Calculated properties

crystal	space group	theory	remark	result
CsNaMgSe$_{2}$	I$\bar{4}$m2, tetragonal	GGA-PBEsol	-	193 nm refractive index 1.843; k (193 nm) 1.626; isotropically averaged refractive index n(λ → ∞) 2.103; Δn (n$_{e}$ − n$_{o}$) -0.065
LiAuO2	C2/m	GGA-PBEsol	-	193 nm refractive index 1.750; k (193 nm) 1.663; isotropically averaged refractive index n(λ → ∞) 2.430
CsKMgSe2	I-4m2	GGA-PBEsol	-	193 nm refractive index 1.431; k (193 nm) 1.286; isotropically averaged refractive index n(λ → ∞) 2.129
KInF$_{2}$Cl$_{2}$	P4/mmm, tetragonal	GGA-PBEsol	-	193 nm refractive index 1.701; k (193 nm) 0.297; isotropically averaged refractive index n(λ → ∞) 1.613; Δn (n$_{e}$ − n$_{o}$) 0.167
CuLi2RbSe2	I4mm	GGA-PBEsol	-	193 nm refractive index 1.555; k (193 nm) 1.556; isotropically averaged refractive index n(λ → ∞) 2.126; Δn (n$_{e}$ − n$_{o}$) 0.283
YAuO$_{2}$	R$\bar{3}$m, rhombohedral	HSE	doubtful: two programs disagree under PBEsol	193 nm refractive index 1.634
LiRbHgTe	F$\bar{4}$3m, cubic	GGA-PBEsol	-	193 nm refractive index 1.382; k (193 nm) 1.800; isotropically averaged refractive index n(λ → ∞) 2.949; Δn (n$_{e}$ − n$_{o}$) 0.000
Ba$_{2}$MgSe$_{3}$	Immm, orthorhombic	GGA-PBEsol	-	193 nm refractive index 1.876; k (193 nm) 2.001; isotropically averaged refractive index n(λ → ∞) 2.488